{"formula": "2H-molybdenum(IV) selenide", "sg": "P6_3/mmc", "case": "interstitial aluminum atom (Al_{i})", "xc": "DD-RSH-CAM", "remark": "a lower state may be missing; a further charge may be stable; a charge may not be stable; this method missed its lab check", "maximum stable charge state, q_max [e]": 3}
{"formula": "tetragonal polymorph of Hf0.5Zr0.5O2 (P42/nmc)", "case": "coherent with the (111) plane of the polar phase at -3% biaxial strain, in its own most stable orientation, one SQS supercell (Hf16Zr16O64)", "xc": "r²SCAN+rVV10", "remark": "this method missed its lab check; the tetragonal cell is distorted, and is tetragonal only on average", "mean strain-clamped static permittivity, electronic plus ionic": 21.3, "strain-clamped static relative permittivity normal to the film, c axis at about 55° to the normal": 13.4, "smallest principal component of the clamped static dielectric tensor": 13.0, "middle eigenvalue of the static dielectric tensor at fixed strain": 17.2, "maximum principal value of the clamped static dielectric tensor (constant strain)": 33.8}
{"formula": "amorphous InGaZnO4 with a low mass density of 5.24 g cm⁻³", "case": "In atom (bonded to 5 O; 3.92 Å from the defect) at an O vacancy (charge +2; the missing O was bonded to 2 Ga and 1 Zn; nearest metals Zn at 2.3 Å, Ga at 2.5 Å, Ga at 2.7 Å, In at 3.3 Å and Ga at 3.8 Å)", "xc": "HSE06 on r²SCAN geometries", "remark": "such values missed their lab check, which had only other elements; a learned potential made the glass; includes a lasting rearrangement of the glass", "¹¹⁵In quadrupole coupling C_Q (eQV_zz/h) [MHz]": 287}
{"formula": "gaseous SiMe2(SH)⁻", "case": "singlet, anion of: dimethyl(sulfanyl)silicon", "xc": "ωB97X-D3(BJ)", "Hirshfeld charge on Si [e]": -0.15, "net Hirshfeld charge of each methyl (CH3) ligand [e]": -0.26, "net Hirshfeld charge on the hydrosulfide ligand [e]": -0.32}
{"formula": "the aqueous cleavage of the Si-P bond of SiH2(OH)-PH2 (a cluster model of phosphorus-doped silicon) by water", "case": "3 further explicit waters, in pure water, associative path", "xc": "DLPNO-CCSD(T)/CBS//B3LYP-D4 plus ωB97M-V/SMD solvation", "remark": "this method missed its lab check; the change with temperature is unreliable", "log₁₀(k_TST/s⁻¹) per bond (pure H₂O, 80 °C)": -4.2, "log₁₀(k_TST/s⁻¹) per bond (pure H₂O, 160 °C)": -2.4}
{"formula": "the gas-phase dissociative electron attachment e⁻ + Ni(CO)3(PH3) → Ni(CO)3⁻ + PH3", "xc": "B2GP-PLYP-D3(BJ)//ωB97X-D3(BJ)", "remark": "not checked against measurements; the double hybrid and the other functionals disagree; spin-contaminated", "thermodynamic threshold energy at 0 K [eV]": 0.60}
{"formula": "reaction H2O* + O* → 2 OH* on Si-terminated hexagonal MoSi2(10-11)", "xc": "harmonic transition-state theory on r²SCAN+rVV10//rev-vdW-DF2", "remark": "the same calculation in rev-vdW-DF2 missed its lab check on barriers", "log10 of the site-normalized forward rate constant in s⁻¹ at unit coverages, 200 °C": 11.2, "log10 of the site-normalized forward rate constant in s⁻¹ at unit coverages, 300 °C": 11.4, "log10 of the site-normalized forward rate constant in s⁻¹ at unit coverages, 400 °C": 11.5, "lg(k_rev/s⁻¹) at 300 °C, site-normalised, unit coverages": 2.9}
{"formula": "NiSi", "sg": "Pnma", "case": "Al-O pair (Al on Si's site and O off-centre on a vacant Ni site), MnP type structure, 96-site supercell, 3.64 Å apart, on lattice sites 4.09 Å apart, sharing no host neighbours, O beside 3 Si", "xc": "r2SCAN", "remark": "not checked against measurements; may include binding to the vacancy beside O", "E_bind (> 0 attractive, < 0 repulsive) [eV]": 0.003}
{"formula": "unsupported (111) nanosheet comprising 4 cationic layers of orthorhombic Pca21-HfO2", "case": "c as the polar axis, uptake of 4 H2O per surface plus transfer of 1 H⁺ from the positive to the negative surface, cell area 45 Å²", "xc": "r²SCAN+rVV10", "remark": "not checked against measurements; the lowest empty level may be a vacuum state; some molecules are loosely bound and turn easily; sensitive to the arrangement of H; the k-mesh can miss a band edge", "electron affinity χ of the positively poled surface [eV]": 1.43, "E_vac − E_CBM at the negative polar face [eV]": 0.49, "calculated band-gap energy (counting any surface states) [eV]": 4.73}
{"formula": "gas-phase reaction SiF3(dmae) → SiF3 + dmae", "case": "dmae: 2-dimethylaminoethoxo", "xc": "a collision-limit estimate on ωB97M(2)//PBE0-D3(BJ)", "remark": "not checked against measurements", "log10 of the upper limit to the high-pressure-limit rate constant (s⁻¹) at 200 °C": -39.3, "log10 of the upper limit to the high-pressure-limit rate constant (s⁻¹) at 300 °C": -28.8, "log10 of the upper limit to the high-pressure-limit rate constant (s⁻¹) at 400 °C": -21.4}
{"formula": "gas-phase dissociation 1,2,4,5-C6H2F4 → C6H2F3 (SMILES Fc1[c]cc(F)c(F)c1) + F", "case": "parent molecule: 1,2,4,5-tetrafluorobenzene", "xc": "r²SCAN-D4//ωB97X-D3(BJ)", "remark": "not checked against measurements", "bond dissociation energy (BDE) at 0 K [eV]": 5.21}
{"formula": "bare monoclinic ZrO2(-111)", "case": "C atom (in C3H9Si; bonded to 3 H and Si; one of 3 alike) of reacted SiHMe3 (split into C3H9Si (on O) and H (on Zr)), coverage 0.75 per nm²", "xc": "r²SCAN ΔSCF on r²SCAN+rVV10 geometries", "remark": "its lab check passed, but had no case like this; other products may be lower", "EB(C 1s) (adsorbate-free surface E_vac = 0, calibrated to one experimental line) [eV]": 289.23}
{"formula": "tungsten at a Σ13 (510)[001] symmetrical tilt grain boundary in body-centered cubic molybdenum", "case": "substitutional at Mo site, 1.32 solute atoms/nm²", "xc": "r²SCAN + Landauer transport", "remark": "this method missed its lab check on pure metals' clean boundaries; the solute hardly binds there; the solute's site lies off the boundary plane; may not be converged", "solute-induced increase in specific grain boundary resistance [fΩ m²]": 0.011, "Sharvin-corrected specific resistance [fΩ m²]": 0.599, "mean electron reflectivity [%]": 42.5, "conductance per area from the Landauer formula [×10¹⁵ S/m²]": 0.7100}
{"formula": "Ga incorporated at one Si lattice site lying 4.2 Å under the mixed Ru/Si termination of CsCl-type RuSi(110)", "xc": "rev-vdW-DF2", "vertical position of Ga above the clean surface's outermost atoms [Å]": -4.22, "Ga displacement from the ideal lattice site [Å]": 0.01, "shortest d(Ga–Ru) [Å]": 2.55, "shortest d(Ga–Si) [Å]": 2.92, "partial charge on Ga from Bader analysis [e]": 0.58, "maximal displacement magnitude among host atoms [Å]": 0.06}
{"formula": "gas-phase dissociation AuMe(CNMe) → AuMe + CNMe", "case": "CNMe: methyl isocyanide", "xc": "CCSD(T)//ωB97X-D3(BJ)", "remark": "not checked against measurements", "bond dissociation energy (BDE) at 0 K [eV]": 1.78}
{"formula": "Ti3AlC(001)/m-HfO2(001)/Ti3AlC(001) MIM structure", "case": "Ti atom (bonded to 1 O at 2.32 Å, 3 Al at 2.73 to 3.07 Å and 4 Ti at 2.89 to 3.00 Å; 2.3 Å from the defect's centre; 0.3 Å outside the electrode's outer plane) at a C vacancy (2.0 Å into the electrode from the electrode's outer plane) in a stack", "xc": "PBEsol ΔSCF on r²SCAN geometries", "remark": "atoms' shifts narrowly missed their lab check; one small model of the interface; the stack's own moments are left out", "EB(Ti 2p, with defect) − EB(Ti 2p, same atom without defect) [eV]": -0.04, "initial-state part of the defect-induced Ti 2p BE shift (same atom, with vs. without the defect) [eV]": 0.04, "contribution of final-state screening to the titanium 2p XPS shift compared with the same atom without the defect [eV]": -0.08}